DFT results

crystal, space group, measured, theory, remark, ΔE_f [eV atom⁻¹]
In2GaAs3, P3m1, -, DFT (PBEsol), -, -0.21
MoReS2Se2, Cm, -, PET-MAD-S 1.6 (machine-learned potential), doubtful: it includes the strain energy of another functional's geometry, -0.56
HfScW2V2, Imm2, -, SCAN, doubtful: it includes the strain energy of another functional's geometry, 0.02
NaLiNb2O6, R3, -, DFT (LDA), doubtful: it includes the strain energy of another functional's geometry, -2.84
ordered Si1.5Ge1.5N4, Cc, -, PBEsol+D3, doubtful: it includes the strain energy of another functional's geometry, -0.87
YZnSiN3, Cc, -, DFT (PBE), doubtful: it includes the strain energy of another functional's geometry, -0.97
Bi2Sb2STe4Se, Cm, -, PBE+D3(BJ), -, -0.23
CdCl2, R-3m, formation enthalpy = -389 kJ/mol (298 K), MACE-MPA-0 (machine-learned potential), doubtful: it includes the strain energy of another functional's geometry, -1.21
ZrSn3GeC3, R3m, -, PET-MAD-S 1.6 (machine-learned potential), -, 0.56
Sr4ZrTi3O12, Im-3m, -, DFT (LDA), doubtful: it includes the strain energy of another functional's geometry, -3.58
Ta2O5, Pmmn, Ta2O5 (phase not stated): formation enthalpy = -2027 kJ/mol, DFT (LDA), doubtful: it includes the strain energy of another functional's geometry, -3.21
Co3ZnSi5, P3m1, -, DFT (PBE), -, -0.33
Hf3Zr2S9Se, Cm, -, r²SCAN+D3(BJ), -, -1.85
Ag5CuSn2, Pm, -, r²SCAN+D3(BJ), doubtful: it includes the strain energy of another functional's geometry, 0.04
Cs2SnBr2I4, Imm2, -, DFT (r2SCAN), doubtful: it includes the strain energy of another functional's geometry, -1.33
GaAl3PAs3, Amm2, -, PBE+D4, -, -0.44